Simulation summary

Formula & Symmetry & Case & Theory & Remark & Result & experimental value \\
\hline
MnP-type PdSi & Pnma & (1 1 0) facet, 5.8 Å slab & PET-OMat-S (machine-learned potential) & - & surface energy 1.17 J/m² & - \\
Co2Al3Si & Fd-3m & neutral Al-on-Si antisite, 24-atom cell & HSE12s & - & N(E) within ~0.4 eV of E$_{F}$ 0.177 states/eV per atom & - \\
cesium thallium chloride Cs$_{2}$Tl$_{3}$Cl$_{5}$ & C2/m & (1 0 0) facet, 20.0 Å slab & HISS & - & ionization potential (IP) 6.12 eV & - \\
francium cadmium iodide FrCdI$_{3}$ & C2/m & (0 0 1) facet, 12.2 Å slab & HSE03 & doubtful: it includes the strain energy of another functional's geometry & surface energy 0.04 J/m² & - \\
intermetallic CaPtZn$_{3}$ & - & (110) slab, approximately 10 Å in thickness, {112}-oriented in the parent tetragonal frame, lithium in place of the outermost calcium & DFT (PBEsol) & - & work function Φ 4.32 eV & - \\
palladium silver telluride Pd$_{2}$AgTe$_{4}$ & I4$_{1}$/amd & - & r2SCAN meta-GGA & - & lattice parameter a 8.110 Å; lattice constant c 11.47 Å & - \\
Sr$_{3}$Sb$_{2}$S$_{4}$Te$_{2}$ & R-3m & neutral V$_\text{S}$ defect (next to 3 Sb and 3 Sr), 33-atom supercell & HSEsol & - & computed largest energy gap near the Fermi level 0.645 eV; computed HOMO-LUMO energy gap ΔE$_{HL}$ 0.645 eV & - \\
SnB2TiO6 & R-3 & Zr substituting for Ti, 1 in 4 & r2SCAN+rVV10 & doubtful: the cell isn't fully relaxed & substitution energy -1.13 eV & - \\
barium tantalum oxide Ba$_{5}$Ta$_{4}$O$_{15}$ & P-3m1 & Na$_\text{Ba}$ defect (site 1 of 3), 1 of 5 replaced & HISS & doubtful: the k-mesh, or the interpolation on it, may be too coarse & computed largest energy gap near the Fermi level 4.740 eV & undoped Ba5Ta4O15 (layered perovskite type, P-3m1): band gap = 3.9 eV (powder) \\
francium manganese bromide FrMnBr$_{3}$ & P6$_{3}$/mmc & (10-10) facet, 19.8 Å slab & HSE12s & not the ground state & maximum local spin moment 4.709 μB & - \\
intermetallic Pd$_{14}$AuBi & P4/mmm & - & r2SCAN meta-GGA & - & N(E) within ~0.4 eV of E$_{F}$ 1.306 states/eV per atom & - \\
intermetallic MnFe$_{3}$Co & Cmmm & - & r2SCAN meta-GGA & - & magnetic moment per atom 2.69 μB/atom & - \\
Ba$_{8}$Te$_{2}$SeSI$_{4}$ & Immm & - & r2SCAN meta-GGA & - & crystallographic density D$_{x}$ 5.070 g/cm3; mean NN distance 3.362 Å; lattice parameter a 9.685 Å; b-axis lattice constant 9.717 Å; lattice constant c 13.73 Å; average distance between S and its 6 nearest neighbours 3.281 Å & - \\
Sr$_{2}$SiF$_{8}$ & C2/m & (0 0 1) facet, 4.4 Å slab & HSE06 hybrid DFT & - & ionization potential (IP) 9.47 eV & - \\
scandium silver telluride ScAgTe$_{2}$ & P-3m1 & Se$_\text{Te}$ defect, Se doping level: 25% & M05 & - & computed largest energy gap near the Fermi level 1.564 eV; computed HOMO-LUMO energy gap ΔE$_{HL}$ 1.564 eV & - \\
RuIr & I41/amd & (110) surface, 8.1 Å film & DFT-LDA & doubtful: it includes the strain energy of another functional's geometry & surface energy 3.81 J/m² & - \\
1T-VSe$_{2}$ & - & Nb$_\text{V}$ defect, 1 of 9 replaced & HSE06+D3(BJ) & doubtful: it includes the strain energy of another functional's geometry & substitution energy -0.57 eV & - \\
Bi$_{2}$SSeI$_{2}$ & - & Te$_\text{I}$ defect (site 2 of 2) in a sheet, 1 of 12 replaced & r2SCAN+D3(BJ) & doubtful & electron affinity 5.99 eV & - \\
La2PdZn4Ga3 & P-4m2 & - & r2SCAN+SOC & - & N(E) within ~0.4 eV of E$_{F}$ 0.412 states/eV per atom & - \\
intermetallic Ag$_{7}$Al$_{3}$ & Pmm2 & - & HSE06 hybrid DFT & - & computed band-gap energy 0.00 eV & - \\
hafnium titanium chromium nitride Hf$_{2}$TiCrN$_{4}$ & I-4m2 & Fe$_\text{Cr}$ defect, 1 of 4 replaced & HSE06 hybrid DFT & doubtful & net magnetic moment of the simulation cell (spin only) 12.99 μB & - \\
Mo$_{2}$SiGe$_{3}$ & Cm & - & MACE-MPA-0 (machine-learned potential) & - & E$_{form}$ -0.22 eV per atom & - \\
L12 Ni$_{3}$Ge & - & Bi$_\text{Ge}$ defect, 1 of 8 replaced & r2SCAN+SOC & - & N(E) within ~0.4 eV of E$_{F}$ 0.624 states/eV per atom & - \\
barium strontium niobium oxide Ba$_{3}$SrNb$_{2}$O$_{9}$ & P-3m1 & As$_\text{O}$ defect (6-fold site), 1 of 18 replaced & LAK & doubtful: it includes the strain energy of another functional's geometry & substitution energy 6.65 eV & - \\
barium thallium chromium oxide BaTl$_{2}$Cr$_{2}$O$_{8}$ & R-3m & neutral V$_\text{O}$ defect (2-fold site), 26-atom supercell & r2SCAN meta-GGA & - & net magnetic moment of the simulation cell (spin only) 2 μB & - \\
intermetallic Ti$_{3}$Ga$_{5}$ & Pmmm & neutral V$_\text{Ga}$ defect (site 1 of 4), 32-atom simulation cell, Ga-rich chemical potentials & r2SCAN meta-GGA & - & E$_{form}$ 1.04 eV & - \\
intermetallic Ca$_{2}$AgGa$_{6}$Sn & P-4m2 & - & r2SCAN meta-GGA & - & lattice parameter a 4.354 Å; lattice constant c 10.98 Å & - \\
TlTaSe3 & Pnma & (010) surface, 7.2 Å film & HSE06 hybrid DFT & - & computed band-gap energy 2.36 eV & - \\
intermetallic Pt$_{2}$AuAg$_{8}$ & C2/m & - & v2-sregTM & - & N(E) within ~0.4 eV of E$_{F}$ 0.327 states/eV per atom & - \\
intermetallic LiBaBi & P4/nmm & - & r2SCAN+rVV10 & - & computed largest energy gap near the Fermi level 0.458 eV; computed HOMO-LUMO energy gap ΔE$_{HL}$ 0.458 eV & - \\
intermetallic Nb$_{5}$Cr$_{4}$Fe & P4/mmm & - & DFT (PBEsol) & - & cell volume per atom 14.2 Å³ per atom & - \\
Zn$_{8}$S$_{3}$Te$_{5}$ & Pm & neutral V$_\text{Zn}$ defect (site 1 of 8), 32-atom supercell, elemental reference states & r2SCAN+SOC & doubtful: it includes the strain energy of another functional's geometry & E$_{form}$ 2.37 eV & - \\